First-principles data

crystal & symmetry & system & functional & remark & result \\
\hline
Ru₇CoAl₈ & #65 & ruthenium-site copper (Cu_Ru) (site 1 of 4), 1-in-14 replacement & BEEF-vdW & - & density of states within about 0.4 eV of the Fermi level 0.678 states/eV per atom \\
(112̄0) HfTaCN surface & #156 & 7.7 Å thick & r2SCAN+D3(BJ) & - & work function 3.94 eV \\
(001) WPd₁₂ surface & #204 & 3.7 Å thick & PBEsol+DMFT & - & largest lasting moment of a d shell in the paramagnet 0.068 μB; largest instantaneous moment of a d shell 0.717 μB; mass enhancement of the quasiparticles 1.097 \\
Fe10SnSi & C2/m & - & PBEsol+DMFT & - & largest lasting moment of a d shell in the paramagnet 2.183 μB; largest instantaneous moment of a d shell 2.521 μB \\
HfMoO₅ & #15 & - & PBEsol & doubtful: it relaxed to a cell whose proportions differ from the given one's by over 8% & bulk modulus 39 GPa \\
Hf2Ta2SSe7 & P3m1 & neutral Ta interstitial, 36-atom cell & r²SCAN & - & density of states within about 0.4 eV of the Fermi level 0.468 states/eV per atom \\
nickel selenite (NiSeO₃) & #62 & (100) surface, 11.7 Å thick & PBEsol+DMFT & not the ground state & largest lasting moment of a d shell in the paramagnet 1.893 μB; largest instantaneous moment of a d shell 1.924 μB \\
InAl₃P₄ & #115 & neutral native phosphorus interstitial (Pᵢ), 64-atom cell, μi = μi(pure element) & LDA & doubtful: it includes the strain energy of another functional's geometry & defect formation energy 2.85 eV \\